Computed values

Task: estimate the RPBE result for diffusive transport of hafnium in the bulk of copper (remark: the same calculation in r2SCAN missed its lab check).
Answer: E<sub>m</sub> of the substitutional Hf–Cu vacancy pair 0.58 eV

Q: What does transition-state theory on CCSD(T)//PBE0-D3(BJ) give for the gas-phase reaction Sr(NEt2)2 → SrH(NEt2) + EtN=CHMe (remark: not checked against measurements; the saddle lies below the separated products)?
A: The lg(k∞/s⁻¹) at T = 200 °C is 2.3.

Q: What does r2SCAN+rVV10 give for (0001)-oriented wurtzite Al<sub>0.67</sub>Sc<sub>0.33</sub>N between shorted (110)-oriented molybdenum electrodes (8 cation planes thick, ordered alloy with zigzag chains of the rarer cation, at -2% biaxial strain, bcc Mo strained to fit the film, abrupt single-domain model) (remark: not checked against measurements)?
A: The minor principal strain imposed on the electrode to fit the film (positive in tension) is -6.3 % and the higher principal epitaxial strain of the electrode on the film (tensile positive) is 1.6 %.

Q: What does r2SCAN with half a core hole give for an O atom (neighbours Ga at 1.82 Å (which has 4 O), Ga at 1.91 Å (5 O), Ga at 2.01 Å (6 O)) in gallium zinc oxide (amorphous, 5 Ga per 1 Zn) (quenched structure 7, no defects, broadening of 1 eV, energy axis shifted so the ZnO peak matches experiment) (remark: not checked against measurements; a learned potential made the glass)?
A: The O K-edge XAS peak cross-section (1st of 3 peaks) is 1.00 Mb, the O K-edge absorption cross section at the 2nd of 3 peaks is 1.10 Mb and the O K-edge absorption cross section at the 3rd of 3 peaks is 1.14 Mb.